Within r2SCAN meta-GGA, Gd2CI (space group P63/mmc) is found to have an absolute ratio of negative- to positive-Grüneisen mode contributions to thermal expansion at room temperature, calculated with r²SCAN of 0.00 %, an α_V/3 at room temperature (r2SCAN, full QHA) of 14.5 10⁻⁶/K and an Eα² at room temperature (Young's modulus E, mean linear CTE α from r2SCAN) of 19.6 J/(m³ K²).
The (10-14) surface of Hf3Ti2Al3 (space group R-3m) was studied in r2SCAN meta-GGA, where its γ_surf equals 2.07 J/m².